Q: What does DFT-r2SCAN give for a Zn atom (bonded to 3 O; 2.72 Å from the defect) at interstitial H (charge +1; as a hydroxyl; nearest metals Ga at 2.3 Å, Zn at 2.5 Å, Zn at 2.7 Å, In at 2.8 Å and In at 3.5 Å) in non-crystalline InGaZnO₄ formed by cooling at 270 kelvin per picosecond (remark: not checked against measurements; a learned potential made the glass; includes a lasting rearrangement of the glass; without the cell's charged background, about 0.2 eV higher per unit of positive charge; with the core hole its sign may differ)?
A: The Zn 1s binding energy shift in the initial-state approximation, relative to the Zn mean in the pristine film is 0.43 eV and the Zn 1s BE shift (initial state only, same atom, defective minus pristine) is 0.17 eV.

Q: What does DFT (LDA) give for perovskite KTaO3 ((001) film at -3% biaxial strain, space group I4cm) (remark: not checked against measurements; functionals give different space groups)?
A: The calculated band-gap energy is 2.42 eV.

Task: estimate the DFT-r2SCAN result for the tetragonal polymorph of HfO₂ (P42/nmc) with 6.25% of its cation sites taken by La and 3.12% by W (unstressed, disorder represented by a single Hf₂₉La₂WO₆₄ quasirandom cell) (remark: not checked against measurements; the tetragonal cell is distorted, and is tetragonal only on average).
Answer: smallest of the three pseudocubic lattice parameters 5.100 Å, b_pc (a_pc ≤ b_pc ≤ c_pc) 5.116 Å and longest edge of the pseudocubic cell 5.245 Å

Q: What does ωB97M-V/SMD//B3LYP-D4 give for the aqueous cleavage of the Si-N bond of Si(NHSiH3)2(OH)-NHSiH3 (a cluster model of silicon nitride) by water (helped by NH4⁺) (3 additional explicit waters, etchant concentration 1 mol/L, associative mechanism, alternative to the lowest-energy path located) (remark: this method missed its lab check; ωB97M-V's Si-N barriers are far below those from measured etch rates)?
A: The overall free-energy barrier ΔG‡ (25 °C, largest climb from the reactants or any earlier minimum) is 93.2 kJ/mol.

Q: What does r2SCAN+rVV10 give for the reaction GeH3* + H* → GeH2* + H2(g) (elimination from an adsorbed fragment; the group's H leaves with the other site's H) at the two atoms of one dimer (Ge-GeH3 and Ge-H) on otherwise H-covered Si(001)-2×1 (2.36 nm² cell) (remark: the path's product lies well above the lowest)?
A: The zero-point energy correction to the reaction energy to the separated products is -0.18 eV.

Task: estimate the scalar-relativistic LDA result for a neutral S atom interacting with a neutral Te atom in vacuum (lowest state found, impact parameter b = 0, vs. E_cm) (remark: not checked against measurements).
Answer: minimum approach distance at an energy of 1 eV 1.729 Å, minimum approach distance at an energy of 3 eV 1.677 Å, minimum approach distance at an energy of 10 eV 1.553 Å, minimum approach distance at an energy of 30 eV 1.364 Å, minimum approach distance at an energy of 100 eV 1.084 Å and minimum approach distance at an energy of 300 eV 0.820 Å

Q: What does r2SCAN+rVV10//rev-vdW-DF2 give for the reaction CH2N* → HCN* + H* on Si-terminated TaSi2(10-12) (remark: not checked against measurements; the surface itself rearranges)?
A: The energy change of the surface reaction, each species adsorbed on its own is 0.20 eV.

Q: What does DD-RSH-CAM give for B on O's site in cubic Sc2O3 (space group Ia-3) (remark: this charge state isn't settled)?
A: The B–O nearest-neighbour bond length for charge +5 is 1.46 Å, the off-center distance of the B dopant, charge state +5 is 2.51 Å, the B–O nearest-neighbour bond length for charge +4 is 1.46 Å, the off-center distance of the B dopant, charge state +4 is 2.61 Å, the B–O nearest-neighbour bond length for charge +3 is 1.38 Å and the off-center distance of the B dopant, charge state +3 is 2.07 Å.

Task: estimate the LAK on r2SCAN geometries result for a Zn atom (bonded to 4 O; 3.29 Å from the defect) at an O vacancy holding one H (charge +1; as H on metal; the missing O was bonded to 1 In, 1 Ga and 1 Zn; nearest metals Zn at 1.8 Å, Ga at 2.0 Å, In at 2.7 Å, Zn at 3.3 Å and Zn at 3.4 Å) in amorphous indium gallium zinc oxide with an atomic ratio of In:Ga:Zn = 5:1:6 (remark: such values missed their lab check; a learned potential made the glass).
Answer: ⁶⁷Zn quadrupole coupling C_Q (eQV_zz/h) 43.7 MHz

Task: estimate the optB88-vdW//rev-vdW-DF2 result for atomic H coadsorbed with 4.0 preadsorbed I atoms per nm² on Rh(111) (simulation cell of 1.01 nm² in the surface plane) (remark: the same calculation in rev-vdW-DF2 missed its lab check on clean surfaces).
Answer: formation energy E_f with respect to gaseous H₂ -0.32 eV and E_ads − E_ads(clean surface), positive if weaker 0.14 eV

Q: What does ωB97X-D3(BJ) give for gaseous SnBr4⁻ (doublet, anion of: tin tetrabromide)?
A: The shortest central atom–ligand distance d(Sn–Br) is 2.539 Å, the longest center-to-ligand Sn–Br distance is 2.650 Å, the θ_min(Br–Sn–Br) is 101 ° and the max. bond angle Br-Sn-Br is 139 °.

Q: What does LAK on r2SCAN geometries give for an O atom (bonded to 2 In and 2 Zn; 2.78 Å from the defect) at an O vacancy holding one H (charge -1; as H on metal; the missing O was bonded to 2 In and 2 Zn; nearest metals In at 1.3 Å, In at 1.7 Å, In at 2.8 Å, Zn at 3.8 Å and Ga at 3.8 Å) in amorphous In-Ga-Zn oxide (In:Ga:Zn = 3:1:2) (remark: such values missed their lab check; a learned potential made the glass; metals trap two of the electrons, and in HSE06 such forms are almost never as stable as charge +1)?
A: The ¹⁷O QCC (C_Q) is 0.74 MHz.

Task: estimate the HSE06 ΔSCF on r2SCAN+rVV10 geometries result for a Hf atom (in Br2HHfO; bonded to O and 2 Br, and to 3 O of the surface) of the adsorbed product of the step O-HfBr3* + H2O → O-HfBr2(OH)* + HBr (earlier: HfBr4 binds at O-H and loses Br as HBr) on hydroxylated monoclinic HfO₂ (1̄11) facet with 2.3 terminal OH and 2.3 μ-OH groups per nm² (adsorbate coverage of 0.76 per nm²) (remark: its lab check passed, but had no case like this; the product may have lower forms; less sure for a transition metal in a compound).
Answer: Hf 4f7/2 core-level shift with respect to the substrate line 0.50 eV

Q: What does ωB97M-V/C-PCM//B3LYP-D4 with no outer waters and a literature proton hydration energy give for the reaction [Cr(NH₃)₃(H₂O)₃]³⁺ ⇌ [Cr(NH₃)₃(OH)(H₂O)₂]²⁺ + H⁺ in aqueous solution (remark: the same calculation in ωB97M-V/SMD missed its lab check)?
A: The −log K_a at 25 °C is -7.2.

Task: estimate the a collision-limit estimate on PBE0-D3(BJ) with Lindemann falloff result for the gas-phase reaction SiF3CH3 → SiF3CH2 + H (remark: not checked against measurements).
Answer: lg(k_upper / s⁻¹) at 300 °C, 100 Pa of N₂ -20.6

Q: What does r2SCAN-D4//ωB97X-D3(BJ) give for the gas-phase dissociative electron attachment e⁻ + B(SiCl3)Cl2 → BCl2⁻ + SiCl3 (remark: not checked against measurements)?
A: The thermodynamic threshold (T = 0 K) is 2.31 eV.